Calculated properties

With r2SCAN+rVV10 with HSE06 band edges, we obtain for a Ta2N(10-10) [P-31m]/BaSb2O6(10-11) [P-31m] Schottky contact (remark: this method failed a lab check: a barrier's change between two metals on one substrate) an electron barrier of 0.68 eV and a hole barrier of 4.19 eV.

With DFT-r2SCAN, we obtain for a-Al2O3 covered by Co3V (remark: a learned potential made the glass; this method failed a lab check: effective work function on HfO₂) an effective work function of 4.272 eV.

With DFT-r2SCAN, we obtain for a-SiO2 covered by FeW (remark: a learned potential made the glass) an effective work function of 4.224 eV, a work function of the parted electrode of 4.344 eV and a unrelaxed work of separation of 1.393 J/m².

With r2SCAN+rVV10 with HSE06 band edges, we obtain for Mo(110) on CeO2(111) (fluorite structure) an electron barrier of 0.73 eV.

With r2SCAN+rVV10, we obtain for HoHg(100) [Pm-3m] on a ZrSiSe(001) [P4/nmm] substrate a work of separation of 2.35 J/m², a shortest distance across of 2.84 Å and a contact potential of -1.48 eV.

Calculations on amorphous P1O2.14N0.24 on monolayer MoS2 with DFT-r2SCAN (remark: a learned potential made the glass; this method failed its lab check) yield an insulator density of 1.888 g/cm³ and an insulator's optical permittivity of 2.033.

With r2SCAN+rVV10, we obtain for W(111) [Pm-3n] on a Ge(111) [Fd-3m] substrate a shortest distance across of 2.54 Å and an interface dipole of -0.50 eV.

With r2SCAN+rVV10, we obtain for TiAlN2(001) [P4/mmm] [rock salt (100)] on a ThGe(100) [Fm-3m] substrate a work of separation of 1.85 J/m², a shortest distance across of 2.54 Å and a contact potential of -2.08 eV.

Calculations on NiAl(110) on a TaN(10−11) (ε-TaN structure) substrate with r2SCAN+rVV10 yield a work of separation of 2.76 J/m², a work of adhesion (at most twice the metal's surface energy) of 2.76 J/m², a contact angle of 68 degrees and a spacing of 1.55 Å.

With r2SCAN+rVV10, we obtain for ScGe(001) [Cmcm] on an AlTi4N3(0001) [P63/mmc] substrate a work of separation of 3.36 J/m², a shortest distance across of 2.59 Å and a contact potential of -1.14 eV.

Calculations on Ti(0001) [P63/mmc] on an AlF3(01-12) [R-3c] substrate with r2SCAN+rVV10 (remark: this method failed a lab check: work of separation) yield a work of separation of 1.39 J/m².

Calculations on MnPd(101) [P4/mmm] on a Hf(0001) [P63/mmc] substrate with r2SCAN+rVV10 yield a work of separation of 3.82 J/m², a shortest distance across of 2.61 Å and a contact potential of 0.13 eV.